DFT results

1. unsupported (-111) nanosheet comprising 6 cationic layers of m-Hf<sub>0.5</sub>Zr<sub>0.5</sub>O<sub>2</sub> (P21/c), Hf and Zr in alternate planes, with 2 H2O taken up on each face, doped with 2 La for Hf and 1 O vacancy per 44 Å² cell, dopants in the second cation layer at the face with the higher vacuum level before doping: one-shot HSE06 on r2SCAN+rVV10 orbitals and geometries (remark: the same calculation in r2SCAN+rVV10 missed its lab check) segregation energy from the film's middle (negative if favorable) -0.226 eV per La
2. a-InGaZnO (In:Ga:Zn = 2:1:1), O atom (bonded to 4 In; 2.78 Å from the defect) at an O vacancy (charge +2; the missing O was bonded to 3 In and 1 Zn; nearest metals In at 2.2 Å, In at 2.4 Å, In at 2.4 Å, Zn at 2.9 Å and Ga at 3.5 Å): r²SCAN (remark: not checked against measurements; a learned potential made the glass; includes a lasting rearrangement of the glass; without the cell's charged background, about 0.2 eV higher per unit of positive charge; with the core hole its sign may differ) initial-state O 1s binding-energy shift (relative to its element's mean in the defect-free film) 0.16 eV, initial-state O 1s binding-energy shift (relative to the same atom without the defect) 0.34 eV